First-principles data

crystal; symmetry; system; method; remark; result
CH2C(CH)OH* → CH2COH* + CH* on Ir(111); -; -; harmonic transition-state theory on rev-vdW-DF2; this method missed its lab check on barriers; "log10(k_f/s⁻¹) at 200 °C 7.5; log10(k_f/s⁻¹) at 300 °C 8.4; log10(k_f/s⁻¹) at 400 °C 9.1; log10 k_b (s⁻¹ per site, unit coverages) at 300 °C 3.6"
WO2I2 adsorbed on Si-terminated tetragonal WSi2(112); -; -; rev-vdW-DF2; "the surface itself rearranges; some starts fell apart, so it may be short-lived"; "ΔZPE_ads 0.02 eV; net charge of the adsorbed species by Bader analysis -1.93 e; ΔWF on adsorption, 1.24 nm² per adsorbate 0.44 eV; ω_max of the adsorbate (harmonic) 657 cm^-1"
initially bare Ge(100), with buckled dimers (p(2×2)), after adsorbing 6.3 HCl per nm²; -; 1.28 nm² cell; HSE06//r²SCAN+rVV10; "a rebuilt layer, which a real surface needn't reach; r2SCAN+rVV10 missed its lab check on level shifts"; change in vacuum level on surface modification, aligned to the potential in the slab interior 1.10 eV
methylated amorphous SiO2 (a model of SiOCH), with 2.8 Si-CH3 and 1.4 OH per nm², carrying the product of O-H* + RuCpEt(CO)2 → O-RuEt(CO)2* + CpH; -; reaction RuEt(CO)2* + H2 → RuH(CO)2* + C2H6, 10 Pa gas pressure, 1.45 nm² cell; transition-state theory on optB88-vdW//r²SCAN+rVV10; "not checked against measurements; one patch of a glass that a learned potential made; the adsorbed molecule has a nearly broken bond; the slab may have a lower form"; "Arrhenius activation energy for reaction from the adsorbed state (250 °C) 0.05 eV; log10 k_fwd (k_fwd in s⁻¹, adsorbed reactant) at 250 °C 11.9"
reduced-density amorphous InGaZnO4 (ρ = 5.53 g cm⁻³); -; "O atom (neighbours Ga at 1.81 Å (which has 5 O), Zn at 2.00 Å (5 O), In at 2.06 Å (6 O), Zn at 2.45 Å (5 O); 2.5 Å from the defect) at interstitial H (charge -1; as H on metal; nearest metals Zn at 1.7 Å, Ga at 1.8 Å, Zn at 2.2 Å, Ga at 2.9 Å and Ga at 3.1 Å)"; HSE06 on r²SCAN geometries; "such values missed their lab check; a learned potential made the glass; usually not the lowest form at this charge; the sign means little, as η is near 1"; "oxygen-17 quadrupolar coupling C_Q -4.05 MHz; quadrupole asymmetry parameter η 0.88"
Ru substituting for Al at the Σ5 (310)[001] symmetric tilt grain boundary in CsCl-type IrAl; -; one solute atom per 0.85 nm²; r2SCAN; not checked against measurements; "change in ideal work of separation per segregant atom, Rice-Wang thermodynamic model, segregant at its most favourable site on either fracture surface (negative if embrittling) 0.80 eV; change in the Griffith work of interfacial separation due to the solute (most stable site on either fracture surface) 0.15 J/m2; E(solute at its most stable site on either fracture surface) − E(solute substituted in bulk IrAl) -0.83 eV"
t-phase Hf0.5Zr0.5O2 (P42/nmc) with 6.25% La (cation-site basis) and 1.56% compensating O vacancies (O-site basis); -; coherent with the (111) plane of the polar phase at -1% biaxial strain, in its own most stable orientation, one SQS supercell (Hf15Zr15La2O63); r²SCAN+rVV10; the tetragonal cell is distorted, and is tetragonal only on average; "effective coordination number around La 7.2; average bond distance of La to its bonded neighbors 2.431 Å; effective coordination number around Hf 6.4; average bond distance of Hf to its bonded neighbors 2.125 Å; effective coordination number around Zr 6.6; average bond distance of Zr to its bonded neighbors 2.148 Å"
Ga2O3 in the amorphous phase; -; "Ga atom (bonded to 5 O; 3.76 Å from the defect) at an O vacancy holding one H (charge -1; as H on metal; the missing O was bonded to 3 Ga; nearest metals Ga at 1.7 Å, Ga at 1.9 Å, Ga at 2.3 Å, Ga at 3.4 Å and Ga at 3.6 Å)"; LAK on r²SCAN geometries; "such values missed their lab check; a learned potential made the glass; metals trap two of the electrons, and in HSE06 such forms are almost never as stable as charge +1"; ⁷¹Ga QCC (C_Q) 20.1 MHz
an isolated pair of neutral K and Ni atoms; -; lowest electronic state found, relative to the separate atoms; scalar-relativistic LDA; not checked against measurements; "interaction energy at a separation of 0.2 Å 9976.9 eV; interaction energy at a separation of 0.25 Å 6177.9 eV; interaction energy at a separation of 0.3 Å 3967.8 eV; interaction energy at a separation of 0.35 Å 2658.4 eV; interaction energy at a separation of 0.4 Å 1860.7 eV; interaction energy at a separation of 0.45 Å 1354.7 eV"
amorphous 10:1:1 indium-gallium-zinc oxide; -; "O atom (neighbours Ga at 1.85 Å (which has 4 O), In at 2.09 Å (4 O), In at 2.11 Å (3 O); 3.23 Å from the defect) at an O vacancy holding one H (charge -1; as H on metal; the missing O was bonded to 3 In; nearest metals In at 2.1 Å, In at 2.1 Å, In at 3.1 Å, In at 3.6 Å and Ga at 3.7 Å)"; r2SCAN; "not checked against measurements; a learned potential made the glass; it may ionize in a larger cell; metals trap two of the electrons, and in HSE06 such forms are almost never as stable as charge +1; includes a lasting rearrangement of the glass; without the cell's charged background, about 0.2 eV higher per unit of positive charge; with the core hole its sign may differ"; "ΔE_B(O 1s, initial state) with respect to the pristine-film O average 0.34 eV; ΔE_B(O 1s, initial state) with respect to the same site in the defect-free cell -0.51 eV"
Cu; Fm-3m; jump of one solute Ge atom into a neighboring Cu vacancy, 2.53 Å jump with fractional vector 0, 0.5, 0.5; r2SCAN; not checked against measurements; migration barrier 0.57 eV
substrate-free HfO2 film with a thickness of 6 cation layers, cut parallel to the (100) plane of the polar Pca21 crystal; -; polar c axis, +3% in-plane biaxial strain, unpassivated; HSE06 on r²SCAN+rVV10 geometries; "not checked against measurements; it may have no barrier to the lower form; only metastable"; "E_surf (mean of both faces, relative to the equally strained crystal) 1.33 J/m2; excess energy over the strain-free bulk monoclinic polymorph (P21/c) 527.1 meV per cation; size of the vacuum-level shift from one face to the other 0.00 eV"